First-principles data

At the DFT-PBEsol level, B2 nickel monoaluminide (+0.8% biaxial strain parallel to (111)) (remark: without LO-TO splitting) shows a highest Γ-point phonon frequency of 307 cm⁻¹.
According to RPBE, cubic cesium hexafluoroaluminate has an effective mass of electrons of 0.45 m_e.
At the DFT (r2SCAN) level, GeSi7TaW3 (Cm) (uniaxial [010] strain of +1.5%) (remark: doubtful: the average over energy may be far from the value at the Fermi level itself, and can even change the other way) shows a DOS within ~0.4 eV of E_F of 0.195 states/eV per atom.
According to MACE-MPA-0 (machine-learned potential), Ga3N2Sb (P3m1) has a cell volume per atom of 17.1 Å3/atom.
At the DFT-PBE level, Co2Pd (P-3m1) (+1.5% biaxial strain in (0001), no Poisson relaxation) shows a DOS within ~0.2 eV of E_F of 0.821 states/eV per atom, an average v_F of 3.917 10⁵ m/s, an electron spin polarization in an energy window around E_F of -61.29 % and a maximum local spin moment of 1.786 μ_B.
According to DFT (LDA), AlYO3 (P3m1) has a static dielectric constant of 14.0. In experiments on AlYO3 (Pnma), the static permittivity is 15.7 (at microwave frequency).
At the rev-vdW-DF2 level, W3MoS2Se6 (P3m1) shows an effective mass of electrons of 0.53 m_e.
At the DFT (LDA) level, B2FeNi (Pmc21) (remark: doubtful) shows a DOS within ~0.2 eV of E_F of 0.210 states/eV per atom.